Computed values

AlBiSe in Pnma | LAK (remark: doubtful) | refractive index at 589 nm 3.650 | extinction coefficient at 589 nm 0.377